With r2SCAN+rVV10, we obtain for rhombohedral CuPd3Ni4 (R-3m, no. 166) (remark: doubtful: it includes the strain energy of another functional's geometry) an excess enthalpy over a mechanical mixture of R-3m PdNi and R-3m CuNi of 14.51 meV/atom.
With WC, we obtain for monoclinic Mg2Bi2AsP (C2, no. 5) (remark: doubtful: it includes the strain energy of another functional's geometry) an excess enthalpy over a mechanical mixture of C2 Mg2AsP3 and C2 Mg2Bi3As of 20.96 meV/atom.
Calculations on tetragonal K4OCl2 (I4/mmm, no. 139) with N12 (remark: doubtful) yield a hole eff. mass (directional harmonic avg.) of 1.633 m0.
Calculations on AgH4MoNO4 (I-4) with HSE06+D3 yield a mean atomic volume of 14 Å3/atom.
Calculations on trigonal RbLiZnF6 (P312, no. 149) ([0001] axis strained uniaxially by -1.5%) with DFT-LDA (remark: doubtful: the average over energy may be far from the value at the Fermi level itself, and can even change the other way) yield a density of states within about 0.2 eV of the Fermi energy of 1.238 states/eV per atom.
With r2SCAN+rVV10, we obtain for CoMo3 (Immm) (+0.5% uniaxial strain along [001]) a magnetic moment per atom of 0.5 Bohr magnetons per atom.
With r2SCAN meta-GGA, we obtain for orthorhombic MgZnGeO4 (Cmc21, no. 36) an average distance from Zn to its 4 nearest neighbors of 2.073 Å.
With DFT (PBEsol), we obtain for Heusler HfRh2Al (remark: without LO-TO splitting) an ω_max(Γ) of 271 1/cm.
Calculations on monoclinic SrSc2O4 (P21/m, no. 11) with DFT (PBEsol) yield a formation energy of -3.4 eV/atom.
With DFT (PBEsol), we obtain for trigonal TiNbNi2Zn2 (P-3m1, no. 164) a softest optical mode frequency at q = 0 (negative if unstable) of 104.8 1/cm, a basal-plane resistivity due to electron-phonon scattering at room temperature of 25.09 μΩ·cm, a c-axis resistivity due to electron-phonon scattering at room temperature of 10.92 μΩ·cm, a total EPC strength λ of 0.281 and a mean free path of electrons at room temperature of 7.442 nm.
Calculations on CrMn2Ni (Fm-3m) with DFT-LDA (remark: doubtful) yield a density of states within about 0.2 eV of the Fermi energy of 1.348 states/eV per atom, a ⟨vF⟩ of 1.844 10⁵ m/s, a spin polarization P close to the Fermi level of -47.01 %, an isotropic shear modulus μ (Hill approximation) of 62.16 GPa, a Hill-averaged Young's modulus of 168.3 GPa and a C11 of 221.1 GPa.
Calculations on Mn2FeSn3 (Cmmm) with SevenNet-0 (machine-learned potential) yield a formation energy of 0.0 eV/atom.
Calculations on tetragonal Hg3Zn2Te5 (I-4m2, no. 119) ([001] axis strained uniaxially by -2.4%) with r2SCAN meta-GGA yield a softest optical mode frequency at q = 0 (negative if unstable) of 16.89 1/cm.
Calculations on CuAl2-type Fe2B (at 16 GPa) with DFT (PBEsol) yield a softest optical mode frequency at q = 0 (negative if unstable) of 215.1 1/cm.
With r2SCAN meta-GGA, we obtain for hexagonal CdScAu2Si2 (P-6m2, no. 187) a mean atomic volume of 18 Å3/atom.
With DD-PBE0, we obtain for tetragonal Li2ScGaTe4 (I-4, no. 82) a calculated smallest valence-to-conduction band gap at the same k-point of 2.628 eV.